First-principles data

* S₃SeZn₄ [P-43m, No. 215], bismuth on the selenium site, ordered alloy: HSE06 (remark: spin-orbit coupling matters here, and is left out; the host's gap may be too narrow; not checked against measurements) (2+/1+) thermodynamic transition level above the valence band edge 0.35 eV, (2+/1+) thermodynamic transition level below the conduction band edge 2.69 eV, (1+/0) thermodynamic transition level above the valence band edge 1.00 eV, (1+/0) thermodynamic transition level below the conduction band edge 2.03 eV, (0/1−) thermodynamic transition level above the valence band edge 1.53 eV, (0/1−) thermodynamic transition level below the conduction band edge 1.51 eV
* monoclinic HfO₂(001)/amorphous SiO₂ stack, O atom (bonded to 2 Si at 1.61 to 1.63 Å with an angle of 149°; 3.4 Å from the defect's centre; 1.4 Å into the amorphous SiO2 from the interface) at an O vacancy (charge 0; 4.6 Å into the amorphous SiO2 from the interface) in a stack: HSE06 ΔSCF (remark: atoms' shifts narrowly missed their lab check; one small model of the interface; includes this model's interface dipole) O 1s BE shift vs. the mean BE inside defect-free m-HfO₂ 1.37 eV
* ZrO₂(001) (monoclinic, clean surface), etch step *ZrBr + HBr(g) → *ZrBr-Br + H (on 1 O), where Br is shared with Zr (HBr splitting its H-Br bond; once the site has reacted with 1 HBr), simulation box with 1.07 nm² in-plane area: r²SCAN+rVV10 (remark: the saddle may be that of another motion; the surface is metastable, as it has a lower form) Zr-Br distance at the transition state (a bond that the reaction forms) 4.26 Å, bromine–hydrogen separation in the transition state for the bond that breaks 1.43 angstrom, transition-state imaginary frequency ν‡ (lower limit) 211 cm^-1
* InAl3P4 [P-43m], Sr on Al's site, an ordered alloy, in the growth that favours it most, with chemical potentials relative to the elements of -2.39 eV for Sr and -1.25 eV for Al: r²SCAN with HSE06 band edges (remark: not converged with the cell's size; not checked against measurements) defect formation energy at the valence band maximum (q = 0) 2.96 eV, defect formation energy at the valence band maximum (q = -1) 3.71 eV, formation energy ΔEf with the Fermi level at the center of the bandgap 2.51 eV
* amorphous SiO₂ with 1.4 free OH groups per nm², recoil ejection of Si(OH) from the surface, Si(OH) given 20.29 eV along the outward surface normal as one unit, bound by 3 Si-O bonds, Si 1.05 Å beneath the top atom, 1.45 nm² cell, T = 0 K, one MD run, leaving fragment counted as the kicked atoms and any ligands that stayed on them, without those that detached: r²SCAN molecular dynamics (remark: a learned potential made the glass) restoring force acting on the outgoing fragment, t = 5.77 fs 6.34 eV/Å, restoring force acting on the outgoing fragment, t = 11.57 fs 8.19 eV/Å, restoring force acting on the outgoing fragment, t = 18.46 fs 8.71 eV/Å, restoring force acting on the outgoing fragment, t = 27.92 fs 8.58 eV/Å, restoring force acting on the outgoing fragment, t = 39.55 fs 2.50 eV/Å, restoring force acting on the outgoing fragment, t = 57.46 fs 4.88 eV/Å
* diffusion of Cl along the Mo(110)–TaN(0001) coincidence boundary, with Ta-terminated WC-type TaN, 15:14 surface unit cells, twist angle 0.4°, in-plane strain in TaN of 1.4% and -0.7%: RPBE (remark: the same calculation in r2SCAN missed its lab check; an idealized interface) solute segregation energy from the preferred site in bulk molybdenum (negative for binding) -0.43 eV
* Si₄O₅N₂-covered Si(001), Si atom (bonded to 1 H at 1.61 Å and 3 Si at 2.34 to 2.38 Å; bonded to the added H; 4.6 Å into the Si from the interface) at interstitial H (charge +1; 5.4 Å into the Si from the interface) in a stack: HSE06 ΔSCF (remark: atoms' shifts narrowly missed their lab check; one small model of the interface; the frozen core made Si's shifts 12% too large in test molecules) Si 2p core-level shift relative to the same atom in the defect-free structure 1.04 eV
* WOCl₄ + Al(CH₃)₃ reaction WOCl₄(g) + 2 Al(CH₃)₃(g) → W(s) + 2 Al(CH₃)Cl₂(g) + CO(g) + 3 CH₄(g): CCSD(T) with measured sublimation enthalpies ΔHr at 298 K -4.16 eV
* HfO₄Zr [Pc, No. 7], tungsten–vacancy complex (W_{Hf}–V_{Zr}), polar orthorhombic phase, Hf and Zr in alternate (001) planes, charge 0, atom: W with 7 O at 1.77 to 2.21 Å, part of the defect: r²SCAN ΔSCF (remark: such values missed their lab check, which had only other elements) W 4f core-level shift with respect to W_Hf in the +2 charge state -0.46 eV, initial-state contribution to the W 4f core-level shift relative to substitutional W on the Hf site in charge state +2 -0.52 eV, final-state relaxation contribution to the W 4f BE shift (reference: W on the Hf sublattice at charge +2) 0.06 eV
* bare Si(100), with buckled dimers (p(2×2)), band of the antisymmetric N-C stretch of CH3 bonded to N (the highest in wavenumber of 3 such; one mode per cell) at the reacting site after the step HfCp(NMe2)3 → Hf(C5H5)(NMe2)2* + NMe2*, 1.2 nm² cell: PBEsol (remark: the product may have lower forms) ω_harm 1183 cm^-1
* gas-phase dissociative ionization e⁻ + HiPr-fmd → CH3CHNHCHNCH(CH3)2⁺ + CH3 + 2 e⁻, parent molecule: N,N'-diisopropylformamidine: CCSD(T)//ωB97X-D3(BJ) thermodynamic threshold (T = 0 K) 9.19 eV
* solid Hf(C6H10NO)2(NEt2)2 (C6H10NO has SMILES CN=C(C)C=C(C)[O-]), molecular solid, C2/c, 2 f.u. per primitive cell, assumed isostructural with the zirconium analogue: r²SCAN+rVV10//rev-vdW-DF2 (remark: the same calculation in rev-vdW-DF2 missed its lab check on differences between like compounds) enthalpy of sublimation at 298 K 137.5 kJ/mol
* substrate-free ZrO₂ film with a thickness of 6 cation layers, cut parallel to the (001) plane of the polar Pca21 crystal, c as the polar axis, per 1×2 cell of area 53 Å²: 2 Sm replacing Zr in the innermost layers, 1 O missing, negative surface decorated with 2 H⁺ and positive surface with as many OH⁻: one-shot HSE06 on r²SCAN+rVV10 orbitals and geometries (remark: not checked against measurements; the doped film is only metastable; sensitive to the arrangement of H; the k-mesh can miss a band edge; 4f levels left out) ionization energy I at the face with positive polarization charge 7.29 eV, ionization potential (IP) of the negative polar face 7.79 eV, EA (positive polar face) 2.12 eV, χ (P⁻ surface) 2.62 eV, calculated band-gap energy (counting any surface states) 5.17 eV
* hydroxylated MgO(111), with 13.1 bridging OH per nm², reaction O-H* + O-Mg(OH)* → (O)2Mg* + H2O (condensation; following O-H* + MgCp2 → O-Mg(C5H5)* + CpH and then O-Mg(C5H5)* + H2O → O-Mg(OH)* + CpH; the grafted Mg is bonded to one O and two OH of the surface), simulation box cross-sectional area: 0.91 nm2: r²SCAN+rVV10 (remark: not checked against measurements; other bonds change too; the saddle may be that of another motion) overall barrier for reaction and desorption, taken as the largest uphill energy difference from any earlier to any later state 2.38 eV
* bixbyite In₂O₃ [Ia-3, No. 206], zinc–hydrogen complex (Zn_{In}–Hᵢ), most stable geometry for each charge state: DD-r²SCAN (remark: the supercell may bias an open shell's anisotropy; not checked against measurements) lowest (most negative or least positive) strain derivative of the formation energy among defect orientations, (001) biaxial tension, charge state +1, Fermi level at the valence band maximum -33 meV/%, largest (most positive) strain derivative of the formation energy among defect orientations, (001) biaxial tension, charge state +1, Fermi level at the valence band maximum 43 meV/%, lowest slope of formation energy vs. tensile strain among defect orientations, uniaxial stress along [110], charge +1, Fermi level at the valence band maximum -17 meV/%, max ∂E_form/∂ε for [110] uniaxial stress, tension positive, maximum taken over orientations, charge state q = +1, εF = VBM 27 meV/%
* bare Ru(0001), band of the antisymmetric Co-C stretch of CH bonded to two C and Co (one mode per cell) at the reacting site after the step CoCp(CO)2 → Co(C5H5)(CO)* + CO*, 1.0 nm² cell: r²SCAN+rVV10 (remark: the product may have lower forms) mean length of the bonds involved in the stretch 2.069 angstrom, Cartesian IFC between the bonded atoms in the bond direction 5.1 eV/Å², band composition (share of the assigned motion) 67 %